PBE predicts that a sheet of CuO has a D(E) averaged from about 0.4 eV below to about 0.4 eV above EF of 0.439 states/eV per atom.
PBE predicts that rock-salt TiC has a ρ_calc of 4.892 g/cc, a mean NN distance of 2.166 Å, a lattice parameter a of 4.332 Å and a mean distance d_avg of the 6 nearest atoms from the C site of 2.166 Å. In the lab, it shows a density of 4.92 g/cm³ (298 K) and a = 4.326 Å (polycrystal, neutron irradiated, 10^20 n/cm2, X-ray diffraction).
PBEsol gives Nb4Pb3Ba3S16 (No. 12) an enthalpy of formation of -1.05 eV/atom.
PET-MAD-S 1.6 (machine-learned potential) gives Zn3MgS4 (No. 156) (-2.4% uniaxial deformation along [0001]) a ΔE vs. the undeformed cell of 3.949 meV atom⁻¹ and an axial stress under uniaxial loading (tensile positive) of -2.547 GPa.